Computed values

r²SCAN+rVV10 run on SiO2 (amorphous, OH coverage 4.1 nm⁻²), reaction O-SiH2Me* + H2O → O-SiHMe(OH)* + H2 (co-reactant's ligand exchange; following O-H* + SiH3Me → O-SiH2Me* + H2; the grafted Si is bonded to one O of the surface), periodic cell with a 1.45 nm² cross section (remark: one patch of a glass that a learned potential made) finished: highest occupied level of the slab (after the step, with any gaseous product gone, relative to vacuum) = -7.70 eV, lowest unoccupied level of the slab (after the step, with any gaseous product gone, relative to vacuum) = -1.65 eV, change in the cell's outward dipole (after the step, with any gaseous product gone, from the surface before the step) = 0.28 e Å
HSE06 ΔSCF on r²SCAN+rVV10 geometries run on bare (0001)-oriented β-Si3N4 surface, C atom (in C5HF6O2; bonded to H and 2 C, and to Si of the surface) of reacted hexafluoroacetylacetone (enol) (split into C5HF6O2 (on N and Si) and H (on N)), 0.67 nm⁻² coverage (remark: its lab check passed, but had no case like this; the surface is metastable, as it has a lower form; other products may be lower) finished: core-level C 1s binding energy (from the vacuum level of the adsorbate-free surface, calibrated to one measured line) = 290.30 eV
r²SCAN on HSE06 geometries run on zircon-type HfSiO4, complex formed by antisite silicon on the hafnium sublattice and antisite silicon on the hafnium sublattice (Si(Hf)–Si(Hf)), charge +3, spin 3/2, about C1 symmetry, nucleus: O with 1 Si at 1.64 Å and 2 Hf at 2.15 to 2.22 Å, 4.43 Å from the atom with the most spin finished: quadrupole coupling eQVzz/h of ¹⁷O = -2.24 MHz, net spin on the atom (in its Voronoi cell) = 0.073 electrons
r²SCAN with a full core hole run on a-GaZnO (Ga:Zn = 1:5), O atom (neighbours Ga at 1.83 Å (which has 4 O), Zn at 1.96 Å (4 O), Zn at 1.99 Å (4 O), Zn at 2.44 Å (5 O)), non-defective cell, melt-quench realization 7, spectrum broadened by 1 eV, photon energies calibrated using the experimental ZnO peak (remark: not checked against measurements; a learned potential made the glass) finished: peak cross-section of the O K-edge absorption (1st of 2 peaks) = 0.97 Mb, peak cross-section of the O K-edge absorption (2nd of 2 peaks) = 0.84 Mb
RPBE//rev-vdW-DF2 run on the reaction Al(C2H5)3* → Al(C2H5)2* + C2H5* on Al/Sc-terminated Al3Sc(111) precovered with 2.5 (Cp) per nm², 2.03 nm² cell (remark: the surface itself rearranges; the reactant is unbound in this method, so this means little) finished: activation barrier from the adsorbed reactant = 0.57 eV
HSE06 run on Hf on Si's site near the interface of Hf0.5Zr0.5O2/SiO2 on Si(001), 0.8 Å into the amorphous SiO2 from interface 2, the first interface of SiO2 with Hf0.5Zr0.5O2, at a site bonded to 4 O (remark: one site in one model) finished: net spin moment (charge state 0) = 0.00 μB, length of the Hf atom's shortest bond, to O (charge state 0) = 1.954 Å, intrinsic atomic orbital (IAO) charge of the Hf atom (charge state 0) = 1.61 e
LAK on r²SCAN geometries run on a-InZnO (In:Zn = 1:2), In atom (with a share of the trapped electrons; neighbours O at 2.17, 2.20, 2.26 and 2.29 Å; nearest metal Zn at 2.76 Å; 2.33 Å from the defect) at an O vacancy holding one H (charge -1; as H on metal; the missing O was bonded to 2 In and 2 Zn; nearest metals Zn at 1.9 Å, In at 2.1 Å, In at 2.3 Å, Zn at 2.7 Å and Zn at 3.2 Å) (remark: such values missed their lab check, which had only other elements; a learned potential made the glass; it may ionize in a larger cell; metals trap two of the electrons, and in HSE06 such forms are almost never as stable as charge +1) finished: quadrupole coupling C_Q of ¹¹⁵In = 294 MHz, field-gradient asymmetry η = 0.78
r²SCAN run on interstitial C at the metastable form of the coincidence interface of NiAl(110) with N-terminated wurtzite AlN(000-1), interfacial solute density of one atom per 0.93 nm², 8:11 surface cells in coincidence at 12.4°, AlN side strained by 3.7% and -2.7% (remark: this method missed its lab check; an idealized interface, with no sites tried inside the AlN; the clean interface may be only metastable; the fracture surfaces are metastable; the conductor would break within itself first) finished: Rice-Wang change in the work of separation per solute atom (negative if embrittling) (solute on the NiAl fracture surface) = -0.42 eV, change in the work of separation per area (solute on the NiAl fracture surface) = -0.07 J/m²
RPBE//rev-vdW-DF2 run on COOH adsorbed on Ru(0001) with a precoverage of 4.9 C2H5 nm⁻², simulation cell of 1.02 nm² in the surface plane (remark: the same calculation in rev-vdW-DF2 missed its lab check on clean surfaces; the layer has a lower arrangement that the search missed; the search may have missed a lower arrangement of the layer) finished: formation energy (against H2O(g), CH4(g) and H2(g)) = 2.33 eV, change in adsorption energy from the clean surface (positive if weaker) = 0.45 eV
r²SCAN ΔSCF on r²SCAN+rVV10 geometries run on bare CoSi2(111), ending in a Si-Co-Si trilayer, surface Si atom (bonded to 3 Co and 3 Si, and to I of the adsorbate; 0.1 Å below the adsorbate-free surface's top heavy atom; one of 2 alike) beside reacted SiI4 (split into I2Si (on Co and Si) and 2 × I (on Co and Si)), coverage 0.91 per nm² (remark: its lab check passed, but had no case like this; other products may be lower) finished: core-level Si 2p3/2 binding energy (from the Fermi level, calibrated to one measured line) = 99.34 eV, core-level Si 2p3/2 binding-energy shift (relative to the substrate's own line) = -0.05 eV, initial-state part of the Si 2p3/2 shift (relative to the substrate's own line) = 0.11 eV, final-state (screening) part of the Si 2p3/2 shift (relative to the substrate's own line) = -0.16 eV
B3LYP-D4/C-PCM run on first intermediate in the aqueous oxidation of the Si-H bond of SiH(SiH3)(OH)-H (a cluster model of silicon) by peracetic acid, 3 further explicit waters, etchant at 1 mol/L, multistep oxidation; at this point: adduct finished: Si-H distance (bond to the leaving group) = 1.547 Å
RPBE on r²SCAN+rVV10 geometries run on Pt(111)/Pca2_1-Hf0.5Zr0.5O2(111)/Pt(111) junction in short circuit, 6 cation planes thick, ordered alloy, fcc Pt strained to fit the film, abrupt single-domain model, polarization counted from cubic fluorite, with Nb in place of all the outermost cations and 1/2 O added for each outermost cation at its top interface, at the top electrode (remark: the same calculation in r2SCAN+rVV10 missed its lab check; an electrode reconstructed; rough, as the potential in the film isn't linear; includes any change in the interface's bonding) finished: change in the electron barrier on polarization switching (pointing away from the electrode minus toward it) = 0.02 eV